Simulation summary

r²SCAN run on GaN (gallium nitride), B-Mn pair (B_Ga–Mn_Ga), charge 0, C1 symmetry, local vibrational mode: the 5th highest of 9, mostly of atoms other than the defect's B, in a phonon gap (remark: its lab check passed, but had no case like this) finished: isotopic frequency shift Δν in the harmonic approximation (nitrogen-15 replacing one nearby nitrogen-14) = -7.7 cm^-1